Compound & Space group & System & Theory & Remark & Result & lab value \\
\hline
SnInAg(11-20) slab & P3m1 & 3.5 Å slab & r²SCAN+D3(BJ) & - & average DOS within approximately ±0.2 eV of the Fermi level 0.737 states/eV per atom & - \\
HfSeTe & P3m1 & sheet, 4 layers & PBE+D3(BJ) & doubtful & electron work function 4.86 eV & - \\
Ga2InAs2Sb & P3m1 & neutral indium-on-arsenic antisite (next to 3 Ga and 1 In), 24-atom supercell, elemental reference states & PBE & doubtful: it includes the strain energy of another functional's geometry & formation energy E_f 2.07 eV & - \\
2H-MoTe2 & - & nanosheet, 4-layer-thick film & rev-vdW-DF2 & - & IP 5.02 eV & MoTe2 (P63/mmc): ionisation energy 4.9 eV ((0001) face, photoemission) \\
CrFeSi2(001) slab & P21 & 4.5 Å slab & MACE-MPA-0 (machine-learned potential) & - & surface energy 1.94 J m⁻² & - \\
ordered In0.4Ga0.6As & Cm & neutral arsenic vacancy (site 2 of 5), 40-atom supercell, elemental reference states & MACE-MPA-0 (machine-learned potential) & - & formation energy E_f 1.60 eV & - \\
SnSi2Ge3 & Pmn21 & (100) surface, 8.1 Å film, hydrogen-capped & r²SCAN & - & electron affinity χ 3.31 eV & - \\
MoN & P63/mmc & arsenic on the nitrogen site, 1-in-16 replacement & PET-OMat-S (machine-learned potential) & - & energy of substitution 4.00 eV & - \\
ordered Mg0.5Zn0.5O & R-3m & neutral lithium in an interstitial position, in-plane biaxial strain of -1.6%, (0001) orientation (pseudocubic {111}), 28-atom simulation cell & PBE & - & maximum displacement of a host atom from its unrelaxed position 0.340 Å & - \\
Zn2MgS2Se(100) slab & I-4m2 & 8.0 Å slab & HSE06@PBE & - & electron affinity χ 3.43 eV & - \\
YLuO3(11-20) slab & P3m1 & 3.6 Å slab & PBEsol & - & surface energy 1.35 J m⁻² & - \\
AlSc5N6(10-10) slab & P31m & 5.4 Å slab & PBE & doubtful: it includes the strain energy of another functional's geometry & surface energy 1.39 J m⁻² & - \\